Calculated properties

## zircon-type HfSiO4, Si_Hf-La_Hf, -2 charge state, S = 1/2, symmetry close to C1
r2SCAN on HSE06 geometries results
net spin on all the Hf atoms: 0.01 electrons
net spin on all the La atoms: 0.00 electrons
net spin on all the O atoms: 0.34 electrons
net spin on all the Si atoms: 0.64 electrons